mBEEF gives neutral Ir on the Zr site (IrZr) in Zr2Ir3PtSi4 in No. 115 (40-atom cell, from the pure elements) (remark: doubtful: it includes the strain energy of another functional's geometry) a formation energy E_f of 4.42 eV.
optB88-vdW predicts that a neutral Zn vacancy in Hf2CuZn6 in P-3m1 (27-atom cell) has a DOS within ~0.4 eV of E_F of 0.639 states/eV per atom.
vdW-DF-cx predicts that Cr on the vanadium site (Cr_V) in tetragonal scheelite bismuth vanadate (1 in 4) has a cell spin magnetic moment of 1 μ_B and a maximum site-projected spin moment of 0.820 μ_B.
PBEsol+U+D4 gives NpSeO5 in No. 11 a maximum site-projected spin moment of 0.827 μ_B.
MS1 predicts that a neutral Ba monovacancy (VBa) (site 2 of 2) in Ba3NbTi2O9 in No. 164 (30-atom cell, from the pure elements) (remark: doubtful: it includes the strain energy of another functional's geometry) has a formation energy E_f of 3.89 eV.
PBEsol predicts that V5MoMn4 (101) in No. 123 (11.3 Å film) has a work function Φ of 4.14 eV.
vdW-DF3-opt2 gives Hf2GaN in No. 160 a DOS within ~0.4 eV of E_F of 0.345 states/eV per atom.
PBEsol predicts that Cd on the Au site (CdAu) in CuAuO2 in No. 98 (1 in 8) has a DOS within ~0.4 eV of E_F of 0.455 states/eV per atom.
HSE06 gives a neutral Ta monovacancy (v_Ta) in Ta2VPd9 in No. 123 (24-atom cell) (remark: not the ground state) a cell spin magnetic moment of 3.583 μ_B and a maximum site-projected spin moment of 1.915 μ_B.
PET-OMat-S (machine-learned potential) predicts that Ta2NbMo8 in C2/m (remark: without LO-TO splitting) has a highest optical phonon frequency at Γ of 253 cm⁻¹.
PET-OMAD-S (machine-learned potential) predicts that dihafnium nitride in No. 164 has a Hill shear modulus of 90.22 GPa, an E_VRH of 229.8 GPa, a C11 of 316.0 GPa, a C12 of 86.64 GPa, a C13 of 99.88 GPa and a C33 of 315.8 GPa.
vdW-DF-cx gives Mg5Rh6Sn (010) in No. 65 (6.6 Å film) (remark: doubtful) a DOS within ~0.2 eV of E_F of 0.767 states/eV per atom.